DFT results

Q: What does LDA give for Ge in Si(001) under As at Δμ = −0.06 eV?
A: The specific surface energy is 0.465 J/m2, the threshold chemical potential for clearing is -0.933 eV, the mean surface stress τ is 1.93 N/m, the distance to the nearest boundary in the phase diagram is 0.87 eV and the energy of segregation is -0.0146 eV.